reaction in which H2O2 oxidises the Ge–Ge bond of the germanium model fragment GeH2(GeH3)-GeH3 in an aqueous medium, 3 further explicit waters, etchant at 1 mol/L, one-step oxidation
functional: r²SCAN-D4/SMD//B3LYP-D4
remark: this method missed its lab check; the change with temperature is unreliable; another saddle is lower in this method; ωB97M-V's barriers for Ge and SiGe are far above those from measured etch rates
log10 of the Eyring rate per bond in s⁻¹ (80 °C, 1 mol/L of etchant): -9.3

the aqueous cleavage of the Ge-Ge bond of Ge(GeH3)(OH)2-GeH3 (a cluster model of germanium) by F⁻, 6 further explicit waters, etchant at 1 mol/L, associative path
functional: LC-ωPBE-D3(BJ)/SMD//B3LYP-D4
remark: this method missed its lab check; the change with temperature is unreliable; ωB97M-V's barriers for Ge and SiGe are far above those from measured etch rates
log10 of the Eyring rate per bond in s⁻¹ (80 °C, 1 mol/L of etchant): -7.0